r²SCAN+SOC run on Br4 Ca1 Tl2 (C2/m, no. 12), (100)-oriented surface, 18.3 Å slab (remark: doubtful: it includes the strain energy of another functional's geometry) finished: γ_surf = 0.09 J/m2
r²SCAN+D3(BJ) run on Cu1 Ge1 Sr1 (I41md, no. 109), (110)-oriented surface, 6.1 Å slab finished: γ_surf = 1.05 J/m2
PBEsol run on B2 C1 Rh2 Y1 (I4/mmm, no. 139), (100)-oriented surface, 9.4 Å slab finished: γ_surf = 2.13 J/m2
PBEsol run on Ag2 Al1 Cu1 (P4mm, no. 99), (110)-oriented surface, 4.3 Å slab finished: γ_surf = 1.23 J/m2
WC run on Cs2 Ni3 Te4 (Fmmm, no. 69), (110)-oriented surface, 11.4 Å slab (remark: doubtful: it includes the strain energy of another functional's geometry) finished: γ_surf = 0.65 J/m2
r2SCAN run on Bi1 In1 (I4/m, no. 87), (100)-oriented surface, 12.0 Å slab finished: γ_surf = 0.30 J/m2
PET-MAD-S 1.6 (machine-learned potential) run on In1 S4 Se4 Ta4 (F-43m, no. 216), (001)-oriented surface, 5.2 Å slab finished: γ_surf = 0.32 J/m2
EAM (force field) run on Al1 Co2 Cu2 (R-3m, no. 166), (10-11)-oriented surface, 6.6 Å slab finished: γ_surf = 1.71 J/m2
PET-OMat-S (machine-learned potential) run on PbSnSSe (Cm), (010) surface, 4.2 Å film finished: γ_surf = 0.18 J/m2
HSE06 run on Cu1 Ga1 Zn3 (Cmcm, no. 63), (010)-oriented surface, 11.5 Å slab (remark: doubtful: it includes the strain energy of another functional's geometry) finished: γ_surf = 0.95 J/m2
TM run on Ag8 Cu1 (P-1, no. 2), (100)-oriented surface, 9.4 Å slab (remark: doubtful: it includes the strain energy of another functional's geometry) finished: γ_surf = 1.44 J/m2
mBEEF run on Lu2 Mo1 O6 (I-42m, no. 121), (101)-oriented surface, 15.4 Å slab (remark: doubtful: it includes the strain energy of another functional's geometry) finished: γ_surf = 0.86 J/m2
PBEsol run on ordered InAs0.2Sb0.8 (Imm2, no. 44), (010)-oriented surface, 11.4 Å slab finished: γ_surf = 0.47 J/m2
vdW-DF3-opt1 run on Au3 Cu3 Ga1 (P63/m, no. 176), (0001)-oriented surface, 9.0 Å slab (remark: doubtful: it includes the strain energy of another functional's geometry) finished: γ_surf = 1.16 J/m2
HSE06 run on Cu1 In1 Y4 (P21/m, no. 11), (010)-oriented surface, 10.4 Å slab (remark: doubtful: it includes the strain energy of another functional's geometry) finished: γ_surf = 1.18 J/m2
vdW-DF3-opt2 run on Bi1 In2 Ti5 (I4/mmm, no. 139), (100)-oriented surface, 8.4 Å slab (remark: doubtful: it includes the strain energy of another functional's geometry) finished: γ_surf = 1.44 J/m2
BEEF-vdW run on ordered Ga0.5Al0.5BP2 (Cm, no. 8), (010)-oriented surface, 3.5 Å slab (remark: doubtful: it includes the strain energy of another functional's geometry) finished: γ_surf = 0.70 J/m2
HSE06 run on O2 V1 (Cmcm, no. 63), (110)-oriented surface, 14.0 Å slab (remark: doubtful: it includes the strain energy of another functional's geometry) finished: γ_surf = 1.15 J/m2
HSE12 run on Au1 Cu1 La2 (Pmn21, no. 31), (110)-oriented surface, 7.9 Å slab (remark: doubtful: it includes the strain energy of another functional's geometry) finished: γ_surf = 0.96 J/m2
PET-OMAD-S (machine-learned potential) run on Al4 Mg1 Y1 (Immm, no. 71), (100)-oriented surface, 6.7 Å slab finished: γ_surf = 1.08 J/m2
PBEsol run on SrCa4Ag2 (P21/m), (100) surface, 7.7 Å film finished: γ_surf = 0.61 J/m2
r²SCAN+D3(BJ) run on Cs2InBiI6 (R-3), (10-10) surface, 7.7 Å film finished: γ_surf = 0.19 J/m2
mBEEF run on ordered Cd0.6Hg0.4S0.4Te0.6 (R3m, no. 160), (11-20)-oriented surface, 8.8 Å slab (remark: doubtful: it includes the strain energy of another functional's geometry) finished: γ_surf = 0.14 J/m2
r2SCAN run on Nb1 Ru1 Ta2 (Fm-3m, no. 225), (110)-oriented surface, 9.0 Å slab finished: γ_surf = 2.69 J/m2
r²SCAN+D3(BJ)+SOC run on In3 Ru1 (P42/mnm, no. 136), (100)-oriented surface, 14.0 Å slab (remark: doubtful: it includes the strain energy of another functional's geometry) finished: γ_surf = 1.74 J/m2
BEEF-vdW run on Nb1 Pt1 Si1 (Pnma, no. 62), (010)-oriented surface, 5.7 Å slab (remark: doubtful: it includes the strain energy of another functional's geometry) finished: γ_surf = 2.38 J/m2
HSE03 run on Co3 Rh1 (P63/mmc, no. 194), (0001)-oriented surface, 6.1 Å slab (remark: doubtful: it includes the strain energy of another functional's geometry) finished: γ_surf = 1.19 J/m2
PET-OMat-S (machine-learned potential) run on Al1 Ca1 Cu1 (Pnma, no. 62), (100)-oriented surface, 10.5 Å slab finished: γ_surf = 0.96 J/m2
SevenNet-0 (machine-learned potential) run on YCo2P2 (P4/nmm), (100) surface, 7.7 Å film finished: γ_surf = 1.10 J/m2
SevenNet-l3i5 (machine-learned potential) run on Gd1 Ru4 Sn6 (I-42m, no. 121), (100)-oriented surface, 10.2 Å slab finished: γ_surf = 1.28 J/m2
HSE06 run on La1 Nb2 O6 (C2/m, no. 12), (110)-oriented surface, 11.0 Å slab (remark: doubtful: it includes the strain energy of another functional's geometry) finished: γ_surf = 0.64 J/m2
r²SCAN+SOC run on C1 N2 Nb1 Zr2 (P-3m1, no. 164), (11-20)-oriented surface, 9.6 Å slab (remark: doubtful: it includes the strain energy of another functional's geometry) finished: γ_surf = 2.71 J/m2